{"compound": "CaSeO4", "space_group": "I41/a", "system": "neutral Ca vacancy, 24-atom cell", "method": "r2SCAN", "net spin moment of the cell [μB]": 2, "largest spin moment on one atom [μB]": 0.285}